TaSi (tantalum silicide) [Cmmm]
functional: optB88-vdW
formation energy from the elements: -0.13 eV per atom

Rb2PdPtO4 (rubidium palladium platinum oxide) [Amm2]
functional: OFR2
remark: doubtful: it includes the strain energy of another functional's geometry
formation energy from the elements: -0.96 eV per atom

BeCu2PbSe4 (beryllium copper lead selenide) [Aem2]
functional: r2SCAN meta-GGA
formation energy from the elements: -0.41 eV per atom

ordered Zn0.5Cd0.5S0.25Se0.5Te0.25 [Amm2]
functional: r2SCAN+D3(BJ)
remark: doubtful: it includes the strain energy of another functional's geometry
formation energy from the elements: -0.71 eV per atom